formula & space group & functional & formation energy from the elements [eV per atom] \\
\hline
orthorhombic In$_{4}$AsSb$_{3}$ & Amm2 & PBEsol & -0.1 \\